Calculated properties

Formula & System & Theory & Remark & Result \\
\hline
amorphous oxide with a metal composition of In:Ga:Zn = 3:2:1 & O atom (bonded to 1 In, 2 Ga and 1 Zn at 1.92 to 2.37 Å), defect-free, quenched sample 1 & LAK on r²SCAN geometries & such values missed their lab check; a learned potential made the glass & C_Q(¹⁷O) 2.71 MHz \\
amorphous InGaZnO4 of low density (5.53 g/cm³) & O atom (bonded to 1 In, 1 Ga and 2 Zn; 3.27 Å from the defect) at an O vacancy (charge +2; the missing O was bonded to 2 In and 1 Ga; nearest metals In at 2.5 Å, Ga at 3.0 Å, In at 3.0 Å, Zn at 3.1 Å and In at 3.3 Å) & r²SCAN & such values missed their lab check; a learned potential made the glass & C_Q(¹⁷O) 2.58 MHz; quadrupolar asymmetry 0.23 \\
amorphous In-Ga mixed oxide with a molar In-to-Ga ratio of 1:1 & O atom (bonded to 4 In at 2.12 to 2.35 Å), defect-free, quenched sample 1 & r²SCAN & such values missed their lab check; a learned potential made the glass; the sign means little, as η is near 1 & C_Q(¹⁷O) 2.48 MHz; quadrupolar asymmetry 0.94 \\
amorphous In-Ga mixed oxide with a molar In-to-Ga ratio of 2:1 & O atom (bonded to 2 In and 1 Ga at 1.85 to 2.15 Å) (the higher in coupling of 2 such), defect-free, quenched sample 2 & LAK on r²SCAN geometries & such values missed their lab check; a learned potential made the glass & C_Q(¹⁷O) 5.62 MHz \\
amorphous oxide with a metal composition of In:Ga:Zn = 2:1:1 & O atom (bonded to 3 In and 1 Zn; to 2 In and 1 Zn without the defect; 3.43 Å from the defect) at an O vacancy holding one H (charge +1; as H on metal; the missing O was bonded to 1 Ga and 2 Zn; nearest metals Ga at 1.9 Å, Zn at 2.0 Å, Zn at 2.8 Å, Zn at 3.0 Å and Zn at 3.3 Å) & r²SCAN & such values missed their lab check; a learned potential made the glass & C_Q(¹⁷O) -1.51 MHz; quadrupolar asymmetry 0.69 \\
amorphous oxide with a metal composition of In:Ga:Zn = 2:3:1 & O atom (bonded to 1 In and 2 Ga; 3.91 Å from the defect) at an O vacancy holding one H (charge -1; as H on metal; the missing O was bonded to 1 In and 2 Ga; nearest metals Ga at 1.8 Å, Ga at 1.8 Å, In at 2.1 Å, Ga at 3.6 Å and Ga at 3.6 Å) & r²SCAN & such values missed their lab check; a learned potential made the glass; it may ionize in a larger cell; metals trap two of the electrons, and in HSE06 such forms are almost never as stable as charge +1 & C_Q(¹⁷O) 6.29 MHz; quadrupolar asymmetry 0.14 \\
amorphous oxide with a metal composition of In:Ga:Zn = 2:2:1 & O atom (bonded to 2 In and 1 Ga; to 2 In, 1 Ga and 1 Zn without the defect; 2.05 Å from the defect) at interstitial H (charge +1; as a hydroxyl; nearest metals Ga at 2.4 Å, In at 2.5 Å, Zn at 2.8 Å, Ga at 2.9 Å and In at 3.4 Å) & HSE06 on r²SCAN geometries & such values missed their lab check; a learned potential made the glass & C_Q(¹⁷O) 4.55 MHz \\
amorphous In-Ga-Zn oxide (In:Ga:Zn = 2:1:3) & O atom (bonded to 1 In, 1 Ga and 2 Zn at 1.89 to 2.20 Å), defect-free, quenched sample 1 & LAK on r²SCAN geometries & such values missed their lab check; a learned potential made the glass; the sign means little, as η is near 1 & C_Q(¹⁷O) 1.36 MHz \\
amorphous oxide with a metal composition of In:Ga:Zn = 1:3:2 & O atom (bonded to 2 Ga and 1 Zn; to 3 Ga and 1 Zn without the defect; 2.90 Å from the defect) at interstitial H (charge -1; as a hydroxyl; nearest metals Zn at 2.2 Å, Ga at 2.5 Å, Ga at 2.7 Å, In at 2.8 Å and Ga at 3.0 Å) & r²SCAN & such values missed their lab check; a learned potential made the glass; it may ionize in a larger cell; metals trap two of the electrons, and in HSE06 such forms are almost never as stable as charge +1; includes a lasting rearrangement of the glass; the sign means little, as η is near 1 & C_Q(¹⁷O) 4.09 MHz; quadrupolar asymmetry 0.95 \\
amorphous In-Ga-Zn oxide (In:Ga:Zn = 1:1:2) & O atom (bonded to 1 In, 1 Ga and 2 Zn; 2.77 Å from the defect) at an O vacancy (charge 0; the missing O was bonded to 1 In and 3 Zn; nearest metals In at 1.6 Å, Zn at 1.8 Å, Zn at 2.3 Å, Zn at 2.4 Å and Ga at 3.6 Å) & LAK on r²SCAN geometries & such values missed their lab check; a learned potential made the glass & C_Q(¹⁷O) 3.44 MHz \\
amorphous oxide with a metal composition of In:Ga:Zn = 4:1:1 & O atom (bonded to 2 In and 1 Zn at 1.96 to 2.12 Å), defect-free, quenched sample 2 & r²SCAN & such values missed their lab check; a learned potential made the glass & C_Q(¹⁷O) 5.90 MHz; quadrupolar asymmetry 0.46 \\
amorphous oxide with a metal composition of In:Ga:Zn = 3:1:2 & O atom (bonded to 2 In and 2 Zn; to 3 In and 1 Zn without the defect; 2.53 Å from the defect) at an O vacancy holding one H (charge -1; as H on metal; the missing O was bonded to 3 In and 1 Zn; nearest metals In at 1.7 Å, In at 2.1 Å, In at 2.5 Å, In at 2.7 Å and Zn at 3.7 Å) & HSE06 on r²SCAN geometries & such values missed their lab check; a learned potential made the glass; it may ionize in a larger cell; metals trap two of the electrons, and in HSE06 such forms are almost never as stable as charge +1 & C_Q(¹⁷O) 2.90 MHz \\